{"compound": "amorphous Ga-Zn oxide (Ga:Zn = 1:1)", "system": "Zn atom (bonded to 4 O; 3.82 Å from the defect) at an O vacancy holding one H (charge -1; as H on metal; the missing O was bonded to 2 Ga and 2 Zn; nearest metals Ga at 1.3 Å, Zn at 1.8 Å, Zn at 2.1 Å, Zn at 3.2 Å and Zn at 3.4 Å)", "method": "LAK on r²SCAN geometries", "remark": "such values missed their lab check; a learned potential made the glass; metals trap two of the electrons, and in HSE06 such forms are almost never as stable as charge +1; the sign means little, as η is near 1", "⁶⁷Zn quadrupolar coupling constant C_Q [MHz]": 11.4}
{"compound": "CCHC(O)CHCC* dissociation into CCCHCO* and CHC* on Mo(110)", "method": "rev-vdW-DF2", "remark": "this method missed its lab check", "activation energy from the adsorbed reactant [eV]": 1.08}
{"compound": "Si", "system": "indium substitutional next to a carbon substitutional (InSi–CSi), most favourable atomic arrangement for each defect charge", "method": "HSE06", "defect relaxation volume for q = 0 [Å³]": -12.3, "lower bound over defect orientations of the formation energy change per unit tensile biaxial strain in the (001) plane, defect charge 0 [meV/%]": 62, "max. slope of formation energy vs. (001) biaxial tensile strain across orientational variants of the defect, charge 0 [meV/%]": 111, "dE_f/dε for uniaxial stress ∥ [110] (ε > 0 in tension, q = 0, min. over orientations) [meV/%]": 14, "dE_f/dε for uniaxial stress ∥ [110] (ε > 0 in tension, q = 0, max. over orientations) [meV/%]": 89}
{"compound": "w-LiI with a 180° domain wall on (11-20)", "system": "armchair IDB, -3% biaxial strain in the c-plane", "method": "r²SCAN+rVV10", "remark": "not checked against measurements", "γ_DW [mJ/m²]": 43.8, "areal energy barrier for rigid domain-wall motion by one step [mJ/m²]": 44.2, "difference in polarization between the domains on either side of the wall [μC cm⁻²]": 49.9}
{"compound": "gas-phase dissociative ionization e⁻ + C2HF3 → CHF=CF + F⁺ + 2 e⁻", "system": "parent molecule: trifluoroethylene", "method": "PBE0-D3(BJ)//ωB97X-D3(BJ)", "thermochemical threshold at 0 K [eV]": 22.83}
{"compound": "low-density a-InGaZnO₄ model with ρ = 5.53 g·cm⁻³", "system": "Ga atom (bonded to 4 O; 3.93 Å from the defect) at an O vacancy holding one H (charge -1; as H on metal; the missing O was bonded to 1 In, 1 Ga and 2 Zn; nearest metals Zn at 1.9 Å, Ga at 1.9 Å, In at 2.3 Å, Zn at 2.4 Å and Ga at 3.5 Å)", "method": "r2SCAN", "remark": "such values missed their lab check; a learned potential made the glass; it may ionize in a larger cell; metals trap two of the electrons, and in HSE06 such forms are almost never as stable as charge +1", "⁷¹Ga C_Q [MHz]": -14.0, "electric field gradient asymmetry parameter": 0.15}
{"compound": "polar orthorhombic Hf₀.₅Zr₀.₅O₂ whose cation sites are 3.12% Y and 3.12% Sc, with 1.56% of the O sites vacant to compensate", "system": "at zero stress, single quasirandom Hf₁₅Zr₁₅YScO₆₃ supercell without domain walls, tensor axes: 1 long axis, 3 along P (P = 0 in fluorite)", "method": "r2SCAN", "remark": "not checked against measurements", "elastic stiffness C11 [GPa]": 357, "elastic stiffness C22 [GPa]": 388, "elastic stiffness C33 [GPa]": 389, "elastic stiffness C23 [GPa]": 129, "elastic stiffness C13 [GPa]": 108, "elastic stiffness C12 [GPa]": 140}
{"compound": "the reaction MoO2(NH)Br* → MoO2Br* + NH* on Mo/N-terminated β-Mo2N(001)", "method": "r²SCAN+rVV10//rev-vdW-DF2", "remark": "this method puts whole depositions too far uphill; the program warned about an electronic state", "ΔE of reaction with adsorbates at infinite separation [eV]": 0.28}
{"compound": "amorphous In-Ga-Zn-O (In:Ga:Zn = 2:1:2)", "system": "O atom (bonded to 1 In and 3 Zn; 3.35 Å from the defect) at an O vacancy holding two H (charge +2; as one H on metal and a hydroxyl; the missing O was bonded to 3 In and 1 Ga; nearest metals Ga at 1.8 Å, In at 2.3 Å, In at 2.5 Å, In at 2.5 Å and Ga at 3.6 Å)", "method": "LAK on r²SCAN geometries", "remark": "such values missed their lab check; a learned potential made the glass", "C_Q (e²qQ/h) of ¹⁷O [MHz]": -4.12}
{"compound": "4H-SiC", "system": "vacant carbon site next to a nitrogen-for-carbon substitution (VC–NC), 4H, q = +1, sites: C (4 Si at 1.89 Å) and C (4 Si at 1.88–1.90 Å)", "method": "r2SCAN", "Bader atomic charge at a single Si site (distance to defect centre: 1.0 Å) [e]": 1.86, "Bader atomic charge at a single Si site (distance to defect centre: 2.3 Å) [e]": 2.06, "Bader atomic charge at a single Si site (distance to defect centre: 2.4 Å) [e]": 2.77, "Bader atomic charge at a single Si site (distance to defect centre: 2.5 Å) [e]": 2.78, "mean QTAIM charge q(C) of 2 atoms 2.5 Å from the centre of the defect [e]": -2.63, "Bader atomic charge at a single Si site (distance to defect centre: 2.6 Å) [e]": 2.00}
{"compound": "adsorbed RhCl₂ on Rh(211)", "method": "r²SCAN+rVV10//rev-vdW-DF2", "remark": "the same calculation in rev-vdW-DF2 missed its lab check; the slab's lower magnetic state isn't used", "formation energy (reference species: Rh(s), HCl(g), H₂(g)) [eV]": -2.80}
{"compound": "Cu", "space_group": "No. 225", "system": "sulfur substitutional (SCu)", "method": "RPBE", "remark": "not checked against measurements", "defect formation energy relative to the lowest-energy S site [eV]": 0.00}
{"compound": "a single Cu adatom on bare wurtzite ZnO(10-10)", "system": "unreacted with the surface", "method": "PBEsol", "remark": "the same calculation in r2SCAN+rVV10 missed its lab check", "energy required to remove the adatom from the surface to vacuum as a free atom [eV]": 1.92}
{"compound": "amorphous In-Ga-Zn-O (In:Ga:Zn = 3:1:2)", "system": "In atom (neighbours O at 2.13, 2.22, 2.24, 2.27 and 2.48 Å; H at 1.74 Å; nearest metal Zn at 3.16 Å; 1.74 Å from the defect) at interstitial H (charge -1; as H on metal; nearest metals In at 1.7 Å, In at 3.1 Å, In at 3.3 Å, Ga at 3.6 Å and Zn at 3.7 Å)", "method": "r2SCAN", "remark": "not checked against measurements; a learned potential made the glass; usually not the lowest form at this charge; without the cell's charged background, about 0.2 eV higher per unit of positive charge; with the core hole its sign may differ", "ΔE_B(In 1s, initial state) with respect to the pristine-film In average [eV]": -0.09, "In 1s BE shift (initial state only, same atom, defective minus pristine) [eV]": -0.35}
{"compound": "reaction WCp2* + H* → W(Cp)* + CpH* on W(110)", "method": "optB88-vdW//rev-vdW-DF2", "remark": "the same calculation in rev-vdW-DF2 missed its lab check; the saddle is only one stage's, and another may be higher; DFT didn't follow the whole path", "reaction barrier referenced to the separately adsorbed reactants [eV]": 1.76}
{"compound": "rutile (TiO₂)", "system": "hydrogen at an interstitial site (Hᵢ), charge 0, spin 1/2, about C1 symmetry, nucleus: Ti with 6 O at 1.91 to 2.00 Å, 3.5 Å from the atom with the most spin", "method": "DD-PBE0 on HSE06 geometries", "remark": "hardly checked against measurements for such a metal; the orbital term is left out, and may be large", "anisotropic HFCC b(⁴⁷Ti) in A∥ = A_iso + 2b [MHz]": -0.61}
{"compound": "TiAl", "space_group": "P4/mmm", "system": "O migration by the interstitial mechanism", "method": "PBEsol on rescaled r²SCAN geometries", "remark": "not checked against measurements; run without spin, though r2SCAN would give the crystal moments; a lower path may have been missed; reaching this path from the most stable site may cost more", "classical energy barrier to three-dimensional migration (no ZPE) [eV]": 1.39, "3D diffusion barrier with r2SCAN zero-point correction [eV]": 1.37}
{"compound": "amorphous WO3 with 4.1 OH per nm² (a model of tungsten's native oxide), carrying the product of O-H* + Ru(EtCp)2 → O-Ru(EtCp)* + EtCpH", "system": "H2 adsorbed, supercell area of 1.46 nm²", "method": "rev-vdW-DF2//r²SCAN+rVV10", "remark": "not checked against measurements; one patch of a glass that a learned potential made", "molecular adsorption energy (negative if bound) [eV]": -0.34}
{"compound": "bond scission of adsorbed Ta(CH₃)₂Cl that gives Ta(CH₃)Cl* and CH₃* on the Al-terminated (110) surface of Al₃Ta", "method": "RPBE//rev-vdW-DF2", "remark": "this method puts whole depositions too far uphill", "ΔE of reaction with adsorbates at infinite separation [eV]": -0.20}
{"compound": "wurtzite Al₀.₇₅Sc₀.₂₅N with 2.08% Mg and 2.08% Hf on the cation sublattice", "system": "fully relaxed Al₃₄Sc₁₂HfMgN₄₈ supercell, one special quasi-random structure", "method": "r²SCAN+rVV10", "mass density ρ [g/cc]": 3.554, "ω_eff,⊥ of the polar phonons (⊥ c) [cm⁻¹]": 620, "effective polar phonon frequency along c [cm⁻¹]": 509}
{"compound": "Si_Al substitutional defect at the 180° DW on (10-10) in wz-AlN", "system": "zigzag inversion domain boundary (IDB*), charge state q = +1, one defect per 185 Å² of wall, planar wall motion", "method": "r²SCAN on r²SCAN+rVV10 geometries", "remark": "not checked against measurements", "domain-wall motion barrier without the defect, for the same wall area [eV]": 6.017}
{"compound": "a shorted capacitor of tetragonal (P4mm) KNbO3 (001) between Ru-ended RuAl(001) electrodes", "system": "17 cation planes thick, ending in NbO2, CsCl-type RuAl strained to fit the film, abrupt single-domain model, planes counted from the interface that the polarization points away from", "method": "r²SCAN+rVV10", "remark": "not checked against measurements; the electrode is strained by up to 5.8%", "out-of-plane polar cation–anion displacement in cation layer 13 [Å]": 0.11, "out-of-plane polar cation–anion displacement in cation layer 14 [Å]": 0.06, "out-of-plane polar cation–anion displacement in cation layer 15 [Å]": 0.10, "out-of-plane polar cation–anion displacement in cation layer 16 [Å]": 0.04, "out-of-plane polar cation–anion displacement in cation layer 17 [Å]": 0.13}
{"compound": "O2 adsorbed on Ir(111) precovered with 1.2 (EtCp) per nm²", "system": "1.61 nm² cell", "method": "rev-vdW-DF2", "remark": "this method missed its lab check on clean surfaces", "E_ads (negative if bound) [eV]": -1.74}
{"compound": "HfZrO₄", "space_group": "No. 7", "system": "hydrogen at an interstitial site next to a scandium-for-hafnium substitution (Hᵢ–Sc(Hf)), polar orthorhombic phase, Hf and Zr in alternate (001) planes, charge +1, C1 symmetry, local vibrational mode: the highest of 3, mainly a stretch of O-H", "method": "r2SCAN", "Δω_harm (H→D at the defect) [cm⁻¹]": -955.7, "ratio of harmonic wavenumbers before and after replacing the H atom in the defect with deuterium": 1.375, "harmonic wavenumber shift Δν for ¹⁸O-for-¹⁶O substitution at one oxygen atom 0.98 Å from the defect's hydrogen [cm⁻¹]": -11.1}